Computed values

At the rev-vdW-DF2 level, AlCpCl adsorbed on Al-terminated γ-TiAl(110) (remark: some starts fell apart, so it may be short-lived) shows a d(Al_ads–Ti_surf), shortest of 2.58 Å, a shortest bond from adsorbate Al to surface Al of 2.77 Å, a d(Cl_ads–Al_surf), shortest of 2.42 Å, a length of the longest C-C bond within the adsorbed species of 1.45 Å, a longest Al-C bond length in the adsorbate of 2.50 Å and an Al–Cl bond distance in the adsorbate of 2.39 Å.
According to rev-vdW-DF2, Al(C2H5)Cl2 adspecies on the Al termination of Al3Ti(110) has a d(Al_ads–Ti_surf), shortest of 2.81 Å, a shortest bond from adsorbate Al to surface Al of 2.97 Å, a d(Cl_ads–Al_surf), shortest of 2.33 Å, an Al–C bond distance in the adsorbate of 1.99 Å, an intra-adsorbate C–C bond length of 1.53 Å and a longest Al-Cl bond length in the adsorbate of 2.44 Å.
According to vdW-DF2, AlCl3 on the clean Ti-terminated TiN(111) surface (molecularly adsorbed at 1.08 per nm²) (remark: at best metastable, as a reacted form is lower in r2SCAN+rVV10) has a length of the shortest adsorbate-to-surface Al-Ti bond of 2.80 Å.
According to rev-vdW-DF2, AlCl3 adsorbed on bare Ti(0001) (coverage 0.84 per nm², intact) (remark: the program warned about an electronic state; may include a change of the slab's magnetic state; at best metastable, as a reacted form is lower in r2SCAN+rVV10) has a length of the shortest adsorbate-to-surface Al-Ti bond of 2.48 Å.